bare Mo(110), full inhibitor layer of butyltrihydroxysilane (bound by Si(nBu)(OH)3 → SiC4H11O3* + ½ H2), 1.54 nm² cell, 5.2 molecules per nm² | optB88-vdW//r2SCAN+rVV10 (remark: r2SCAN+rVV10 missed its lab check on layers' densities and losses; its electronic state is in doubt) | mean reaction energy per molecule -2.64 eV
beta-Ga2O3 (C2/m), Os on Ga's site, in its lowest form at each charge | r2SCAN (remark: not checked against measurements) | transition level above valence band (+2/+1) 1.22 eV | pressure coefficient of the transition level's height above the valence band (+2/+1) -2 meV/GPa | pressure coefficient of the transition level's depth below the conduction band (+2/+1) 47 meV/GPa
amorphous HfO2 with a surface OH density of 6.7 nm⁻², surface Hf atom (bonded to 7 O, and to O of the adsorbate; 2.5 Å below the adsorbate-free surface's top heavy atom) beside intact adsorbed Si(OEt)4, adsorbed at an areal density of 0.84/nm² | PBEsol ΔSCF on r2SCAN+rVV10 geometries (remark: its lab check passed, but had no case like this; one small patch, and a learned potential made the glass; its calibration, in a metal, may not carry over; a bond of the surface opens; less sure for a transition metal in a compound) | core-level Hf 4f7/2 binding energy (from the vacuum level of the adsorbate-free surface, calibrated to one measured line) 20.69 eV
the reaction SiCl3* → SiCl2* + Cl* on Si-terminated C49-TiSi2(021) (axes a < c < b) | harmonic transition-state theory on r2SCAN+rVV10//rev-vdW-DF2 (remark: the same calculation in rev-vdW-DF2 missed its lab check on barriers) | log10 of the forward rate constant in s⁻¹ (200 °C) 6.8 | log10 of the forward rate constant in s⁻¹ (300 °C) 7.8 | log10 of the forward rate constant in s⁻¹ (400 °C) 8.5 | log10 of the backward rate constant in s⁻¹ (300 °C, per site at unit coverages) 2.2
formation of [Ge(HO2)3(OH)3]²⁻ from [Ge(HO2)2(OH)4]²⁻ and H2O2 in aqueous solution with release of H2O, ligand, in any protonation state: peroxide | ωB97M-V/SMD//B3LYP-D4 with no outer waters (remark: not checked against measurements, and ωB97M-V/SMD's mean absolute error on binding constants is 8.1 log units) | log10 of the equilibrium constant at 25 °C 1.1 | standard Gibbs energy of reaction at 25 °C -6.2 kJ/mol
reaction MoHCp2* → MoH(Cp)* + (Cp)* on Si-terminated hexagonal MoSi2(10-11) | harmonic transition-state theory on optB88-vdW//rev-vdW-DF2 (remark: the same calculation in rev-vdW-DF2 missed its lab check on barriers; the surface itself rearranges; a stray imaginary mode, so a lower structure may lie near; no saddle was found on the path) | log10 of the forward rate constant in s⁻¹ (200 °C) 13.0 | log10 of the forward rate constant in s⁻¹ (300 °C) 13.1 | log10 of the forward rate constant in s⁻¹ (400 °C) 13.1
Si in place of one Rh atom 3.3 Å below the Si-terminated MnP-type RhSi(011) surface, indices refer to a cell with b < a < c | rev-vdW-DF2 (remark: this method missed its lab check on pure metals; a whole plane shifted sideways, so it may depend on the slab's size) | substitution energy (Si taken from solid Si, Rh returned to solid Rh) 2.37 eV
the reactant complex of the gas-phase oxidative addition RhCl(CO)2 + CH3OH → RhH(CH3O)Cl(CO)2, singlet | ωB97M-V//ωB97X-D3(BJ) (remark: not checked against measurements) | enthalpy at 298 K relative to the separated reactants -118.3 kJ/mol
amorphous oxide with a metal composition of In:Ga:Zn = 10:1:1, Zn atom (bonded to 4 O; 3.18 Å from the defect) at an O vacancy (charge +2; the missing O was bonded to 3 In; nearest metals In at 2.4 Å, In at 2.6 Å, In at 2.9 Å, In at 2.9 Å and Zn at 3.2 Å) | r2SCAN (remark: such values missed their lab check; a learned potential made the glass) | quadrupole coupling C_Q of ⁶⁷Zn -21.0 MHz | field-gradient asymmetry η 0.89
amorphous InGaZnO4 with a low mass density of 5.53 g cm⁻³, Zn atom (bonded to 4 O; 3.52 Å from the defect) at an O vacancy holding one H (charge +1; as H on metal; the missing O was bonded to 1 In and 2 Ga; nearest metals Ga at 1.7 Å, In at 2.2 Å, Ga at 2.5 Å, Zn at 3.0 Å and Ga at 3.5 Å) | r2SCAN (remark: not checked against measurements; a learned potential made the glass; without the cell's charged background, about 0.2 eV higher per unit of positive charge; with the core hole its sign may differ) | initial-state Zn 1s binding-energy shift (relative to its element's mean in the defect-free film) -0.25 eV | initial-state Zn 1s binding-energy shift (relative to the same atom without the defect) 0.02 eV
amorphous In-Ga-Zn oxide (In:Ga:Zn = 3:1:1), O atom (neighbours Ga at 1.91 Å (which has 4 O), Zn at 2.01 Å (4 O), Zn at 2.02 Å (4 O), In at 2.47 Å (6 O)), defect-free, quenched sample 1, 1 eV broadening, energy scale calibrated to ZnO's measured peak | LAK with a full core hole on r2SCAN geometries (remark: not checked against measurements; a learned potential made the glass) | peak cross-section of the O K-edge absorption (1st of 3 peaks) 1.04 Mb | peak cross-section of the O K-edge absorption (2nd of 3 peaks) 0.97 Mb | peak cross-section of the O K-edge absorption (3rd of 3 peaks) 0.52 Mb
Mo at the bcc W Σ5 (210)[001] symmetric tilt GB, solute replacing W at 1.5 Å from the GB plane, coverage of 1 atom per 0.90 nm² | r2SCAN (remark: this method missed its lab check) | segregation energy from a substitutional site in bulk W (negative if bound) -0.13 eV
4H-SiC (P63mc, No. 186), substitutional beryllium on the carbon site (Be_{C}), at a cubic (k) C lattice site, total spin moment 2 μB in the 0 charge state and 1 μB in the -1 charge state | r2SCAN (remark: the same atoms are lower as another defect; the spin is unsure; from an extrapolated curve; such barriers missed their lab check, and real ones can be far lower) | classical capture barrier from the configuration-coordinate curves (electron capture at charge 0) 0.51 eV | classical capture barrier from the configuration-coordinate curves (hole capture at charge -1) 0.52 eV
gas-phase reaction NbF5(CO) → NbF5 + CO | PBE0-D3(BJ) | Nb-C distance to the leaving ligand in the reactant 2.541 Å | total Wiberg-Mayer bond order to the leaving ligand 0.26 | relaxed force constant of the bond that breaks 40 N/m | Bader charge on the leaving ligand in the reactant 0.07 e | electronic dissociation energy to unrelaxed fragments 53 kJ/mol
low quartz (SiO2), pair made of substitutional carbon on the silicon site and a copper interstitial (C_{Si}–Cu_{i}), lowest formation energy configuration for each q | HSE06 (remark: the supercell may bias an open shell's anisotropy; not checked against measurements) | lowest principal value of the elastic dipole (positive if it expands the crystal) (charge 0) -4.7 eV | middle principal value of the elastic dipole (positive if it expands the crystal) (charge 0) 7.7 eV | highest principal value of the elastic dipole (positive if it expands the crystal) (charge 0) 11.3 eV
the reaction SiClCH3* → SiCH3* + Cl* on Si-terminated tetragonal WSi2(112) | harmonic transition-state theory on rev-vdW-DF2 (remark: this method missed its lab check on barriers) | log10 of the forward rate constant in s⁻¹ (200 °C) 9.2 | log10 of the forward rate constant in s⁻¹ (300 °C) 9.8 | log10 of the forward rate constant in s⁻¹ (400 °C) 10.2 | log10 of the backward rate constant in s⁻¹ (300 °C, per site at unit coverages) 7.2
AlMe2(OiPr) adsorbed on a free monolayer of MoS2, with one top S in 16 missing, coverage 0.72 per nm², intact | r2SCAN+rVV10 | net Bader charge on the adsorbate 0.03 e | vacuum level shift on adsorption 0.11 eV
bare CoSi2(111), ending in a Si-Co-Si trilayer, O atom (bonded to C, and to Si of the surface) of intact adsorbed CF3COOH, coverage 0.91 per nm² | RPBE ΔSCF on r2SCAN+rVV10 geometries (remark: not checked against measurements; at best metastable, as a reacted form is lower) | core-level O 1s binding-energy shift (relative to O bonded to C in gaseous CF3COOH, after adding the adsorbate-free surface's work function) -2.41 eV
gaseous Al(OiPr), name: isopropoxoaluminium | binary-encounter-Bethe (BEB) theory on Hartree-Fock orbitals with an ωB97M-V threshold (remark: not checked against measurements) | total electron-impact ionization cross section at 10 eV 0.374 Å² | total electron-impact ionization cross section at 12 eV 1.01 Å² | total electron-impact ionization cross section at 15 eV 2.29 Å² | total electron-impact ionization cross section at 20 eV 5.01 Å² | total electron-impact ionization cross section at 30 eV 8.84 Å² | total electron-impact ionization cross section at 50 eV 11.9 Å²
Li2Ca (Fd-3m, No. 227), structure optimized with r2SCAN | LAK + Boltzmann transport with a constant mean free path (remark: not checked against measurements) | transverse orbital magnetoresistance Δρ/ρ (averaged over three axes, with field times mean free path at 100 T nm) 4.0 % | transverse orbital magnetoresistance Δρ/ρ (averaged over three axes, with field times mean free path at 1000 T nm) 71 % | longitudinal orbital magnetoresistance Δρ/ρ (averaged over three axes, with field times mean free path at 100 T nm) 2.4 % | longitudinal orbital magnetoresistance Δρ/ρ (averaged over three axes, with field times mean free path at 1000 T nm) 36 %
wurtzite Al0.75Sc0.25N with Y on 16.7% of the cation sites, (0001) film at -3% biaxial strain, one quasi-random Al28Sc12Y8N48 cell | r2SCAN+rVV10 | volume per cation site 24.01 Å³ | c/a ratio 1.614 | mean internal parameter u 0.3835 | mean in-plane stress (positive if tensile) -7.9 GPa
gas-phase reaction W(NEt2)5 → W(NHEt)(NEt2)4 + C2H4 | transition-state theory on ωB97M-V//PBE0-D3(BJ) (remark: not checked against measurements) | log10 of the high-pressure rate constant in s⁻¹ (200 °C) -16.8 | log10 of the high-pressure rate constant in s⁻¹ (300 °C) -11.5 | log10 of the high-pressure rate constant in s⁻¹ (400 °C) -7.7
amorphous SiOCN with 11% H (modelled as Si40O40N18C10H14), reaction Si-C + HF → Si-F + H-C of one molecule with one Si-C bond, at one 1.84 Å bond picked as typical, with the attacked Si bonded to 1 O and 3 C, and the leaving C to 2 H and 2 Si at angles of 105°, 109° and 114° to the bond | PBE0-D3(BJ) on r2SCAN+rVV10 geometries (remark: not checked against measurements; the glass is a bond-switching model) | energy of the molecule beside the bond before it reacts (relative to the free gas and the empty glass) 0.64 eV
NO adsorbed on Al-terminated θ-CuAl2(001) | rev-vdW-DF2 (remark: this method missed its lab check; some starts fell apart, so it may be short-lived) | adsorption energy (negative if bound) -3.35 eV | formation energy (against NH3(g), H2O(g) and H2(g)) 0.86 eV